Computed values

Task: estimate the r2SCAN result for Ca2AsCl in P3m1.
Answer: lattice parameter a 4.362 Å and c lattice constant 7.292 Å